First-principles data

With HSE06, we obtain for C3 Nb1 Ta1 V2 (#160) a formation energy from the elements of -0.60 eV per atom.

Calculations on Cu1 K2 (#191) with MACE-MPA-0 (machine-learned potential) yield a formation energy from the elements of 0.47 eV per atom.

With vdW-DF-cx, we obtain for ordered Zr₀.₅Ti₂.₅GaO (#38) (remark: doubtful: it includes the strain energy of another functional's geometry) a formation energy from the elements of -1.46 eV per atom.

Calculations on Au2Nb2SeS5 (Cm) with WC (remark: doubtful: it includes the strain energy of another functional's geometry) yield a formation energy from the elements of -0.69 eV per atom.

With LDA, we obtain for Au1 Ni3 (#194) (remark: doubtful: it includes the strain energy of another functional's geometry) a formation energy from the elements of 0.15 eV per atom.

Calculations on C4 Mo1 Nb1 Si2 (#156) (P3m1-type order, 20% pairs of dissimilar atoms) with mBEEF (remark: doubtful: it includes the strain energy of another functional's geometry) yield a formation energy from the elements of 0.11 eV per atom.

With SevenNet-l3i5 (machine-learned potential), we obtain for Be2 Hg1 S1 Se2 (#36) a formation energy from the elements of -0.62 eV per atom.

Calculations on Cu1 Li1 Mn4 Pt2 (#21) with BEEF-vdW (remark: doubtful: it includes the strain energy of another functional's geometry) yield a formation energy from the elements of -0.27 eV per atom.

Calculations on Ni1 Ti7 (#229) with PBEsol yield a formation energy from the elements of 0.01 eV per atom.

Calculations on Nb5 V4 W1 (#123) with PBEsol yield a formation energy from the elements of 0.04 eV per atom.

With optPBE-vdW, we obtain for ordered Sn₀.₅Ge₀.₅O₂ (#8) a formation energy from the elements of -1.60 eV per atom.

Experimentally, O8 S2 Zr1 (Pnma) has a formation enthalpy of -2217.1 kJ/mol (298 K). With LDA, we obtain for O8 S2 Zr1 (#12) (remark: doubtful: it relaxed to a cell whose proportions differ from the given one's by over 8%) a formation energy from the elements of -2.19 eV per atom.

With r²SCAN+rVV10, we obtain for In1 Ni1 Y1 (#12) (remark: doubtful: it includes the strain energy of another functional's geometry) a formation energy from the elements of -0.54 eV per atom.

Calculations on Al2 Nb1 Rh2 W1 (#44) with RPA@r²SCAN yield a formation energy from the elements of -0.41 eV per atom.

Calculations on Cu3 Fe1 Sc4 (#47) with PBEsol yield a formation energy from the elements of -0.23 eV per atom.

Calculations on S1 Se5 Si5 (#8) with HSE06 (remark: doubtful: it includes the strain energy of another functional's geometry) yield a formation energy from the elements of 0.01 eV per atom.

With HSE06+D3(BJ), we obtain for C₁₁H₂₀P₂O₃ (#1) (remark: doubtful: it includes the strain energy of another functional's geometry) a formation energy from the elements of -0.27 eV per atom.

Calculations on Mo2 S3 Se3 Sn1 (#156) with LDA (remark: doubtful: it includes the strain energy of another functional's geometry) yield a formation energy from the elements of -0.54 eV per atom.

Calculations on CsScS2 (R-3m) with WC (remark: doubtful: it includes the strain energy of another functional's geometry) yield a formation energy from the elements of -1.94 eV per atom.

Calculations on Au4 La1 Sn3 (#123) with BLYP (remark: doubtful: it includes the strain energy of another functional's geometry) yield a formation energy from the elements of -0.19 eV per atom.

With r2SCAN, we obtain for ordered Hf₀.₅Ti₀.₅NiSi (#38) a formation energy from the elements of -0.32 eV per atom.

Calculations on La1 Lu1 Mg1 O4 (#39) with PBEsol yield a formation energy from the elements of -3.23 eV per atom.

Calculations on Co6 Fe2 Lu3 Ni1 (#166) with PBEsol yield a formation energy from the elements of -0.23 eV per atom.

With r2SCAN, we obtain for Al1 Cu3 Ta1 (#63) a formation energy from the elements of -0.05 eV per atom.